Computed values

With PBEsol, we obtain for Si: the Si(001) surface with 1 Ge and 3 H added, structure a36ece an energy from the start of -0.38 eV.